r²SCAN run on Pb₄S₃Se₂Zn (I4mm) finished: harmonic average of the effective mass of holes over crystal directions = 0.696 mₑ